Sr3Pd4Sn7 (space group P-1) | PBEsol | DOS within ~0.4 eV of EF: 0.450 states/eV per atom
ordered Si0.5Ge0.5 (space group Pnnm), (010) face, 11.8 Å film, hydrogen-capped | HSE06 | valence band maximum below the vacuum level: 4.85 eV
Lu3TaO7 (space group C2221), Ti substituting for Lu (7-fold site), 1 in 12 | HSE06 | a-axis length: 7.367 Å | lattice parameter b: 10.32 Å | c lattice constant: 7.339 Å | average distance from the dopant site to its 7 nearest neighbors: 2.251 Å | relative change in mean atomic volume: -1.247 %
TiVN (space group P4/nmm), (100) face, 6.0 Å film | r2SCAN | vacuum work function: 3.44 eV
CsBeCl3 (space group C2/m), (110) face, 14.0 Å film | HSE12 (remark: doubtful: it includes the strain energy of another functional's geometry) | specific surface energy: 0.10 J m-2
MnFe3 (space group P63/mmc), (0001) face, 5.8 Å film | r2SCAN | vacuum work function: 4.62 eV
Ba3Ta2O7 (space group I4/mmm) | PBEsol | DOS within ~0.4 eV of EF: 0.235 states/eV per atom | G_VRH: 72.30 GPa | Hill-averaged Young's modulus: 187.2 GPa | C11: 321.9 GPa | C12: 79.97 GPa | C13: 79.27 GPa
Ta2Ni3Rh (space group Amm2) | vdW-DF2 | DOS within ~0.4 eV of EF: 0.613 states/eV per atom